Computed values

vapor-phase elimination of atomic Cl from NbFCl to give NbF
functional: r²SCAN-D4//ωB97X-D3(BJ)
remark: not checked against measurements
bond dissociation energy (BDE) at 0 K: 5.09 eV

gas-phase dissociation TiCl3(NHMe) → TiCl3 + NHMe
functional: ωB97M-V//ωB97X-D3(BJ)
remark: not checked against measurements; unsure, as CCSD(T) disagrees
bond dissociation energy (BDE) at 0 K: 3.05 eV

dissociation of gaseous Rh(CO)$_3$(NO) into Rh(CO)$_3$ and NO
functional: r²SCAN-D4//ωB97X-D3(BJ)
remark: not checked against measurements
bond dissociation energy (BDE) at 0 K: 1.94 eV

NbCl$_5$ + NbCl$_5$ fragmentation channel of gas-phase (NbCl$_5$)2
functional: r²SCAN-D4//ωB97X-D3(BJ)
remark: not checked against measurements
bond dissociation energy (BDE) at 0 K: 0.47 eV

the gas-phase dissociation S(OH)(OiPr) → S(OiPr) + OH
functional: ωB97M-V//ωB97X-D3(BJ)
remark: not checked against measurements
bond dissociation energy (BDE) at 0 K: 3.12 eV

gas-phase dissociation Si(OMe)3(O2CH) → Si(OMe)3 + O2CH
functional: PBE0-D3(BJ)//ωB97X-D3(BJ)
remark: not checked against measurements
bond dissociation energy (BDE) at 0 K: 5.21 eV

the gas-phase dissociation SnMe(NH2)3 → Sn(NH2)3 + CH3
functional: PBE0-D3(BJ)//ωB97X-D3(BJ)
remark: not checked against measurements
bond dissociation energy (BDE) at 0 K: 2.66 eV

gas-phase dissociation Rh(Me-amd)(C2H4)2 → Rh(Me-amd)(C2H4) + C2H4, Me-amd: N,N'-dimethylacetamidinato
functional: B2GP-PLYP-D3(BJ)//ωB97X-D3(BJ)
remark: not checked against measurements
bond dissociation energy (BDE) at 0 K: 1.78 eV

vapor-phase elimination of atomic I from CBrI$_2$ to give CBrI
functional: CCSD(T)//ωB97X-D3(BJ)
remark: not checked against measurements
bond dissociation energy (BDE) at 0 K: 1.74 eV

the gas-phase dissociation HfCl3(acac) → HfCl3 + acac, acac: acetylacetonato
functional: ωB97M-V//ωB97X-D3(BJ)
remark: not checked against measurements
bond dissociation energy (BDE) at 0 K: 5.59 eV

dissociation of gaseous Ru(C$_4$H$_6$)(CO) into Ru(C$_4$H$_6$) and CO, ligand: butadiene
functional: B2GP-PLYP-D3(BJ)//ωB97X-D3(BJ)
remark: not checked against measurements
bond dissociation energy (BDE) at 0 K: 2.45 eV

gas-phase dissociation PH2(OEt) → PH(OEt) + H
functional: r²SCAN-D4//ωB97X-D3(BJ)
remark: not checked against measurements
bond dissociation energy (BDE) at 0 K: 3.16 eV

the gas-phase dissociation Se(vinyl)2 → Se(vinyl) + C2H3
functional: r²SCAN-D4//ωB97X-D3(BJ)
remark: not checked against measurements
bond dissociation energy (BDE) at 0 K: 2.83 eV

vapor-phase elimination of atomic S from FeS$_2$ to give FeS
functional: r²SCAN-D4//ωB97X-D3(BJ)
remark: not checked against measurements; a ground state's spin is unsure
bond dissociation energy (BDE) at 0 K: 2.99 eV

gas-phase dissociation InCl3(thf) → InCl3 + THF, thf: tetrahydrofuran
functional: B2GP-PLYP-D3(BJ)//ωB97X-D3(BJ)
remark: not checked against measurements
bond dissociation energy (BDE) at 0 K: 1.25 eV

gas-phase dissociation Si(NMe2)3(OMe) → Si(NMe2)2(OMe) + NMe2
functional: B2GP-PLYP-D3(BJ)//ωB97X-D3(BJ)
remark: not checked against measurements
bond dissociation energy (BDE) at 0 K: 4.27 eV